Calculated properties

[r2SCAN with HSE06 band edges] o-hafnia (No. 29), substitutional C impurity at the O site (C_O), 4a site, nearest neighbours 4 Hf + 3 O, d_avg = 2.33 Å (remark: an unsure finite-size correction; the host's gap may be too narrow): (4+/6+) CTL above the VBM = 2.04 eV, (4+/6+) CTL below the CBM = 4.05 eV